Calculated properties

We ran GGA-PBEsol on CoNi3Cu2 (P3m1) (remark: without LO-TO splitting) and found that its ω_max(Γ) is 302 cm^-1.